DFT-LDA gives zinc blende BP a TDDFT reflectance at 58.4 nm of 26.2 %, a TDDFT reflectance at 30.4 nm of 0.62 %, an absorption length at 58.4 nm (TDDFT) of 11.6 nm and an absorption length at 30.4 nm (TDDFT) of 84.7 nm.
DFT-LDA gives hexagonal intermetallic DyMgAl in P-62m a TDDFT reflectance at 58.4 nm of 0.20 %, a TDDFT reflectance at 30.4 nm of 0.58 %, an absorption length at 58.4 nm (TDDFT) of 410.0 nm and an absorption length at 30.4 nm (TDDFT) of 28.4 nm.
DFT-LDA gives 6H-LiBa3Ir2O9 a TDDFT reflectance at 58.4 nm of 20.1 %, a TDDFT reflectance at 30.4 nm of 1.49 %, an absorption length at 58.4 nm (TDDFT) of 4.3 nm and an absorption length at 30.4 nm (TDDFT) of 20.4 nm.
DFT-LDA gives orthorhombic AlSiP3 in Pnma a TDDFT reflectance at 58.4 nm of 10.7 %, a TDDFT reflectance at 30.4 nm of 0.25 %, an absorption length at 58.4 nm (TDDFT) of 40.6 nm and an absorption length at 30.4 nm (TDDFT) of 259.7 nm.